Computed values

According to HSE06, Se substituting for Br in RbSn2AsBr2 [P-6m2] (1 in 8) has a calculated gap between the highest occupied and lowest unoccupied levels of 0.000 eV.
At the vdW-DF-C09 level, Fe substituting for W in WMoS2Se2 [P3m1] (1 in 4) shows a calculated gap between the highest occupied and lowest unoccupied levels of 0.000 eV.